When the reaction O-H* + WCl5 → O-WCl4* + HCl at a full inhibitor layer of acetic acid (bound by AcOH + OH* → C2H3O2* + H2O; 3.4 per nm²), less one molecule per cell, on amorphous SiO2 with 4.1 OH per nm² (1.45 nm² cell, gas at 10 Pa) is calculated with transition-state theory on optB88-vdW//r2SCAN+rVV10 (remark: not checked against measurements; an unconfirmed saddle; one patch of a glass that a learned potential made; the slab has a lower form; with estimated vibrations), the Arrhenius activation energy of the reaction from the adsorbed state (400 °C) is 1.23 eV, the log10 of the rate constant of the reaction from the adsorbed state in s⁻¹ (400 °C) is 4.0 and the log10 of the reaction probability per collision (400 °C) is -4.3.